First-principles data

YbAg3P2S8 (C2/c) was studied in r2SCAN, where its sulfur 3p occupation number per atom equals 4.6 and its occupied S 3p band center relative to the Fermi level equals -2.90 eV.
Within r2SCAN+rVV10, cubic Mg₃MnSe₄ (magnesium manganese selenide) (P4̄3m) is found to have a manganese 3d occupation number per atom of 5.3, an occupied Mn 3d band center relative to the valence band maximum of -2.31 eV, a selenium 4p occupation number per atom of 5.3 and an occupied Se 4p band center relative to the valence band maximum of -2.04 eV.
triclinic Li₃MnVP₄O₁₄ (P1) was studied in r2SCAN+U, where its manganese 3d occupation number per atom equals 5.2, its occupied Mn 3d band center relative to the valence band maximum equals -2.07 eV, its vanadium 3d occupation number per atom equals 3.0, its occupied V 3d band center relative to the valence band maximum equals -2.21 eV, its phosphorus 3p occupation number per atom equals 1.1 and its occupied P 3p band center relative to the valence band maximum equals -6.80 eV.
Within r2SCAN, monoclinic InTiS₂ (indium titanium sulfide) (C2/m) is found to have an indium 5s occupation number per atom of 1.5, an occupied In 5s band center relative to the Fermi level of -4.27 eV, an indium 5p occupation number per atom of 1.3, a titanium 3d occupation number per atom of 2.7, an occupied Ti 3d band center relative to the Fermi level of -3.50 eV and a sulfur 3p occupation number per atom of 4.6.